Calculated properties

* La8RhGe5 (lanthanum rhodium germanide) [I-4, tetragonal], neutral Rh_La (9-fold site), cell size N_atoms = 28: DFT-LDA density of states N(E) averaged over approximately EF ± 0.4 eV 0.719 states/eV per atom
* Sc3Rh2Ag intermetallic [P4/mmm, tetragonal], neutral V_Rh, cell size N_atoms = 24: DFT (PBEsol) density of states N(E) averaged over approximately EF ± 0.4 eV 0.725 states/eV per atom
* Ta3TiVC5 (tantalum titanium vanadium carbide) [R3m, rhombohedral], neutral v_Ta (site 2 of 3), cell size N_atoms = 40: vdW-DF-cx (remark: doubtful: the cells may differ in a second way, such as a distortion that only some of them made, so their differences needn't come from the stated change) density of states N(E) averaged over approximately EF ± 0.4 eV 0.334 states/eV per atom
* Mg2NiAg intermetallic [Fm-3m, cubic]: optB88-vdW density of states N(E) averaged over approximately EF ± 0.4 eV 0.430 states/eV per atom
* Zr3AlC2 MAX phase [P63/mmc], Sc substituting for Zr (3-fold site), 4.17% Sc: HSE06 hybrid DFT density of states N(E) averaged over approximately EF ± 0.4 eV 0.227 states/eV per atom
* Ir2AuZn4 intermetallic [Cmmm, orthorhombic], Al_Zn (11-fold site), 1 in every 16 substituted: DFT (PBEsol) density of states N(E) averaged over approximately EF ± 0.4 eV 0.279 states/eV per atom
* MgPt5P (magnesium platinum phosphide) [P4/mmm, tetragonal], Se_P, 1 in every 4 substituted: HSE06 hybrid DFT density of states N(E) averaged over approximately EF ± 0.4 eV 0.271 states/eV per atom
* BV2 [P-3m1, trigonal]: SCAN density of states N(E) averaged over approximately EF ± 0.4 eV 0.678 states/eV per atom
* Mn2IrCo2NiGa2 [P-4m2, tetragonal]: r2SCAN meta-GGA density of states N(E) averaged over approximately EF ± 0.4 eV 0.423 states/eV per atom, spin polarization near the Fermi level 30.29 %, maximum local spin moment 3.426 μ_B
* Ca9In3O2 (calcium indium oxide) [P-3m1, trigonal]: vdW-DF2 density of states N(E) averaged over approximately EF ± 0.4 eV 0.726 states/eV per atom
* VRh6Al intermetallic [P4/mmm, tetragonal], neutral H_i, cell size N_atoms = 32: HSE12s density of states N(E) averaged over approximately EF ± 0.4 eV 0.459 states/eV per atom
* NiRu8 intermetallic [I4/mmm, tetragonal]: vdW-DF3-opt1 density of states N(E) averaged over approximately EF ± 0.4 eV 1.057 states/eV per atom